According to DFT (r2SCAN), the hexagonal phosphorus(III) iodide(10-10) surface (P63, #173) has a γ_surf of 0.05 J m-2. According to r2SCAN+rVV10, the (101) surface of Zn9Be2Mn2As2Te10 (P42/nmc) (remark: may be polar) has a γ_surf of 0.55 J m-2. According to DFT (r2SCAN), the triclinic HfLa3LiO9Ti(02-1) surface (P-1, #2) has a γ_surf of 1.17 J m-2. At the DFT (r2SCAN) level, the tetragonal N4Sr2TiV(115) surface (P4mm, #99) (remark: may be polar) shows a γ_surf of 1.16 J m-2.